Simulation summary

Calculations on AlIrTi4 [#12] with r²SCAN yield an electron occupation of the 3d subshell per titanium atom of 2.9, a mean energy of the filled titanium 3d states measured from the Fermi level of -1.61 eV, an electron occupation of the 5d subshell per iridium atom of 7.9, a mean energy of the filled iridium 5d states measured from the Fermi level of -3.66 eV, an electron occupation of the 3p subshell per aluminum atom of 2.6 and a mean energy of the filled aluminum 3p states measured from the Fermi level of -2.85 eV.
With r²SCAN, we obtain for CoFeGaIr [#216] a volume of 12.8 Å³ per atom.